| Crystal | System | Theory | max. Ni-N bond length (adsorbate) [Å] |
|---|---|---|---|
| Ni(CH3CH(CH3)NC(CH3)NC(CH3)CH3)(iPr-amd) adsorbed on Al-terminated NiAl(100) | iPr-amd: N,N'-diisopropylacetamidinate | rev-vdW-DF2 | 2.09 |